Calculated properties

B–Mn pair (neutral atoms, isolated), lowest electronic state found, classical scattering by the repulsive part of the potential, by centre-of-mass energy
functional: scalar-relativistic r2SCAN
remark: not checked against measurements
elastic momentum-transfer cross section Q_m at 100 eV: 1.76 Å²
elastic momentum-transfer cross section Q_m at 300 eV: 0.993 Å²
elastic momentum-transfer cross section Q_m at 1000 eV: 0.428 Å²
elastic momentum-transfer cross section Q_m at 3000 eV: 0.171 Å²

an isolated pair of neutral He atoms, lowest electronic state found, classical scattering by the repulsive part of the potential, by centre-of-mass energy
functional: scalar-relativistic MP2
remark: the same calculation in r2SCAN missed its lab check on noble gases' repulsion below 80 eV; less sure, as one determinant describes the pair poorly
elastic momentum-transfer cross section Q_m at 100 eV: 0.310 Å²
elastic momentum-transfer cross section Q_m at 300 eV: 0.0828 Å²